Compound, Symmetry, Case, Method, Remark, Result
B₂AsP, #115, "superlattice, 2/2 stacking", DFT-PBEsol, -, V/N 12.6 A^3/atom
Ga₂PbBr₆, #146, -, r2SCAN+D3(BJ), -, V/N 33.5 A^3/atom
Na2HgTe2, P21/m, on the lattice of In2HgTe2, DFT-r2SCAN, -, min. optical phonon freq. at Γ (imag. as negative) -118.1 cm⁻¹
Nb₅In, #123, -, r2SCAN+SOC, -, V/N 18.6 A^3/atom
Li₂BaCdSb₂, #12, -, DFT-PBEsol, without LO-TO splitting, highest-frequency Γ mode without LO–TO splitting 339 cm⁻¹
312 MAX phase Ti₃C₂Ge, -, -, OFR2, -, DOS near E_F (about ±0.4 eV) 0.324 states/eV per atom
Li₃PSe₄, #31, at a pressure of 1.5 GPa, DFT-r2SCAN, -, V/N 22.1 A^3/atom
TaReS3Te, P3m1, -, GW (G₀W₀@PBE), -, calculated band gap 0.00 eV